DFT results

Calculations on In4AlP4As [R3m] with PET-OMAD-S+D3(BJ) (machine-learned potential) yield an incompressibility of 71 GPa.
Calculations on Ag$_{7}$Ge [Fm-3m, #225] (+0.5% equibiaxial strain in (001)) with r²SCAN yield a crystal density of 9.894 g/cm^3, a ⟨d$_{NN}$⟩ of 2.901 Å, a shortest Ge–neighbor distance in the first coordination shell of 2.901 Å, a largest Ge–ligand distance in the first coordination shell of 2.918 Å and an ε$_{zz}$ (z normal to the (001) plane) of -0.722 %.
With AM05, we obtain for Co$_{3}$Pt$_{2}$ [P-3m1, #164] (+0.75% equibiaxial strain in (0001)) a near-Fermi-level density of states (DOS, window half-width ≈ 0.2 eV) of 1.024 states/eV per atom, a DOS spin polarization near E$_{F}$ of -39.11 % and a highest spin moment of any atom of 1.833 μB.
Calculations on indium metal [Pm-3n, #223] with rVV10 yield a near-Fermi-level density of states (DOS, window half-width ≈ 0.2 eV) of 0.523 states/eV per atom.
With PET-MAD-S 1.6 (machine-learned potential), we obtain for Cs$_{3}$Na$_{2}$Cl$_{3}$IBr [I-4m2, #119] (remark: without LO-TO splitting) a top zone-centre optical mode of 265 cm⁻¹.
With SevenNet-0 (machine-learned potential), we obtain for Cs5KBi2 [P-6m2] a wavenumber of the lowest-lying optical phonon at the Brillouin zone centre (negative if imaginary) of 20.64 cm⁻¹.
With AM05, we obtain for Pb$_{2}$ZnSnTe$_{4}$ [R3m, #160] a near-Fermi-level density of states (DOS, window half-width ≈ 0.2 eV) of 0.104 states/eV per atom.
Calculations on Mn5Fe2Ni3 [P4/mmm] with OFR2 yield a near-Fermi-level density of states (DOS, window half-width ≈ 0.2 eV) of 0.708 states/eV per atom, a DOS spin polarization near E$_{F}$ of 18.86 % and a highest spin moment of any atom of 3.577 μB.
With HSE06, we obtain for SnZn$_{4}$Se$_{5}$ [I4/mmm, #139] (at 15 gigapascals) a calculated VBM–CBM gap of 0.0 eV.
With SevenNet-l3i5 (machine-learned potential), we obtain for BaAl$_{2}$B$_{2}$O$_{7}$ [Cmcm, #63] an atomic volume of 12 A^3/atom.
Calculations on CoIn$_{3}$ [P4$_{2}$/mnm, #136] (+0.8% equibiaxial strain in (100)) with r²SCAN yield a near-Fermi-level density of states (DOS, window half-width ≈ 0.4 eV) of 0.424 states/eV per atom, an E$_{strain}$ of 1.174 meV atom⁻¹ and a mean in-plane normal stress in the tension-positive convention of 1.153 GPa.
With revPBE0, we obtain for InAl$_{4}$BAs$_{6}$ [P3m1, #156] a calculated minimum direct band gap of 1.054 eV.
With PBEsol, we obtain for LiCuS [Pnma] a formation energy per atom of -0.7 eV/atom.
With r2SCAN+SOC, we obtain for Mg$_{3}$Cu$_{4}$In [I4/mmm, #139] an atomic volume of 15 A^3/atom.
Calculations on CrCoPt$_{6}$ [P4mm, #99] (+1% equibiaxial strain in (001)) with r2SCAN+rVV10 yield a calculated VBM–CBM gap of 0.0 eV.
With PBEsol, we obtain for Al$_{3}$BAs$_{3}$Sb [Amm2, #38] (uniaxially strained by -1% along [001]) a calculated minimum direct band gap of 0.692 eV.